Compound  Symmetry  Theory  Result  measured
thallium calcium sulfide (Tl2CaS2)  P-3m1  r2SCAN+rVV10  mass per unit volume 6.23 g/cm^3; cohesive energy 3.85 eV atom⁻¹  -
Ca3Rh(CN)3  P63/m  r2SCAN meta-GGA  mass per unit volume 3.11 g/cm^3; E_hull (compound itself excluded from the hull) 40 meV atom⁻¹; cohesive energy 5.61 eV atom⁻¹  -
cesium yttrium zinc telluride (CsYZnTe3)  Cmcm  r2SCAN+rVV10  mass per unit volume 5.21 g/cm^3; E_hull (compound itself excluded from the hull) -20 meV atom⁻¹; cohesive energy 3.70 eV atom⁻¹  density 5.229 g/cm³ (orthorhombic, 153 K, calculated from X-ray cell)
indium rhodium fluoride (InRhF6)  R-3  r2SCAN+rVV10  mass per unit volume 5.45 g/cm^3; E_hull (compound itself excluded from the hull) 24 meV atom⁻¹; cohesive energy 4.04 eV atom⁻¹  -